First-principles data

Task: estimate the r2SCAN+rVV10 result for Re adatom on free-standing single-layer 1H-MoS2 with a 21.8° tilt boundary of 5- and 7-fold rings containing Mo-Mo bonds (at the transition state for passing through) (remark: the saddle is unconfirmed).
Answer: E_def of the sheet 3.13 eV

Task: estimate the r2SCAN with semicore states result for a Ga atom (bonded to 5 O at 1.90 to 2.00 Å) in amorphous InGaZnO4 cooled from the melt at 270 K/ps (defect-free, quenched sample 8) (remark: such values missed their lab check; a learned potential made the glass).
Answer: C_Q (e²qQ/h) of ⁷¹Ga 17.8 MHz

Task: estimate the GGA-PBEsol result for hcp Cd (r2SCAN structure).
Answer: resistivity–mean free path product for transport along a, constant-λ approximation 12.0 ×10⁻¹⁶ Ω m², ρλ along the c axis at constant λ 12.0 ×10⁻¹⁶ Ω m² and resistivity-mean free path product ρλ in the constant-λ approximation (from the orientationally averaged conductivity) 12.0 ×10⁻¹⁶ Ω m²

Q: What does RPBE//r2SCAN+rVV10 give for the reaction Hf* + 4 F* + 2 Al(CH3)3(g) → Hf vacancy + HfF2(CH3)2(g) + 2 AlF(CH3)2(g) at a top Hf atom (originally bonded to 5 F and 1 O) on amorphous HfO2 with 6.7 F per nm² (1.19 nm² cell) (remark: r2SCAN+rVV10 missed its lab check on which materials etch; one patch of a glass that a learned potential made; the surface is metastable, as it has a lower form)?
A: The net reaction energy per atom removed is 1.95 eV.

Q: What does r2SCAN+rVV10 give for wurtzite-structure GaN with 6.25% cation-site occupancy by zirconium and 2.08% charge-compensating metal-site vacancies (stress-free, one quasi-random Ga44Zr3N48 cell) (remark: not checked against measurements)?
A: The cell parameter a is 3.207 Å and the lattice constant c is 5.192 Å.

Q: What does PBEsol ΔSCF on r2SCAN+rVV10 geometries give for a surface Ti atom (bonded to 5 O, and to Cl of the adsorbate; 0.7 Å below the adsorbate-free surface's top heavy atom; one of 3 alike) beside the adsorbed product of the step HfCl4 → HfCl3* + Cl* on clean anatase TiO2(101) surface (coverage 0.86 per nm²) (remark: its lab check passed, but had no case like this; the product may have lower forms; less sure, as electrons probably drifted into a level that the hole pulls down; less sure for a transition metal in a compound)?
A: The XPS chemical shift of Ti 2p3/2 from the substrate component is 0.04 eV.

Q: What does harmonic transition-state theory on r2SCAN+rVV10//rev-vdW-DF2 give for the surface reaction CH3C(C)OH* + O* ⟶ CH3C(C)O* + OH* on the Ru(0001) slab (remark: the same calculation in rev-vdW-DF2 missed its lab check on barriers; no saddle was found on the path)?
A: The log10 of the forward rate coefficient in s⁻¹ per surface site at 200 °C, for unit coverages of the reactants is 8.0, the log10 of the forward rate coefficient in s⁻¹ per surface site at 300 °C, for unit coverages of the reactants is 9.0 and the log10 of the forward rate coefficient in s⁻¹ per surface site at 400 °C, for unit coverages of the reactants is 9.8.

Q: What does dielectric-dependent range-separated hybrid r2SCAN give for isolated Pd adatom on an unsupported InSe monolayer (remark: a charge is only barely stable)?
A: The stable charge state at midgap Fermi level is 0.00 e, the maximum stable charge state is 1 e and the q_min (stable charge states) is -1 e.

Task: estimate the r2SCAN+rVV10 result for one NH3 molecule in carbon-bridged OSG (SiCOH) with bridging CH2:O = 1:3 (model Si32C16O48H32) (at one cell's bottleneck, in a ring of 9 Si, 3 C and 6 O atoms, centred 2.07 Å from the nearest atom of the undisturbed glass, closest contact H to O 1.94 Å, at the transition state) (remark: the glass is a bond-switching model).
Answer: net Bader charge on the molecule 0.02 e, max. bond length (molecule) 1.017 Å, maximum host-atom displacement 0.94 Å and strain energy E_strain of the host glass 0.49 eV

Task: estimate the transition-state theory on rev-vdW-DF2//r2SCAN+rVV10 result for RuO4 adsorbed on a full inhibitor layer of iodoethane (bound by EtI → C2H5* + I*; 2.7 per nm²), less one molecule per cell, on clean (111) surface of copper (1.48 nm² cell) (remark: not checked against measurements; with estimated vibrations).
Answer: activation energy for molecular desorption from the Arrhenius equation at 250 °C 2.73 eV, log10 of the rate constant for non-dissociative desorption in s⁻¹ at 150 °C -15.5, log10 of the rate constant for non-dissociative desorption in s⁻¹ at 250 °C -9.3 and log10 of the rate constant for non-dissociative desorption in s⁻¹ at 350 °C -5.1

Q: What does HSE give for wurtzite GaN with Ca on 25% of the cation sites and Sn on 25% of the cation sites (stress-free, one quasi-random Ga24Ca12Sn12N48 cell) (remark: the same calculation in r2SCAN+rVV10 missed its lab check)?
A: The ion-clamped dielectric constant perpendicular to c is 5.58 and the ion-clamped dielectric constant parallel to c is 5.69.

Q: What does r2SCAN+rVV10 give for Fe_4/ML-MoS2 (ML = monolayer) (unreacted with the surface) (remark: this method missed its lab check; the flat form isn't level)?
A: The energy of the heaped or upright form less the flat-lying form is -0.78 eV.